{"compound": "Cd4SSeTe2", "space_group": "R3m", "method": "rev-vdW-DF2", "average volume per atom [Å^3/atom]": 32.0}
{"compound": "cesium rubidium selenide (CsRbSe)", "space_group": "F-43m", "method": "DFT-PBEsol", "average volume per atom [Å^3/atom]": 45.1}
{"compound": "Ca3Mg", "space_group": "Pm-3m", "method": "PBEsol+D3(BJ)", "average volume per atom [Å^3/atom]": 33.3}
{"compound": "magnesium platinum zinc boride (Mg2Pt4Zn2B)", "space_group": "I4/mmm", "method": "DFT-r2SCAN", "average volume per atom [Å^3/atom]": 14.5}
{"compound": "Sn3Ge4C", "space_group": "P3m1", "method": "SevenNet-0 (machine-learned potential)", "remark": "doubtful: it relaxed to a cell whose proportions differ from the given one's by over 8%", "average volume per atom [Å^3/atom]": 24.0}
{"compound": "Ru-Al compound Ru2Al", "space_group": "P-3m1", "method": "DFT-HSE06", "remark": "not the ground state", "average volume per atom [Å^3/atom]": 13.5}
{"compound": "TeSe3O8", "space_group": "Ama2", "method": "HSE06+D3(BJ)", "average volume per atom [Å^3/atom]": 14.7}
{"compound": "InB4N5", "space_group": "Imm2", "method": "SCAN+rVV10", "average volume per atom [Å^3/atom]": 7.3}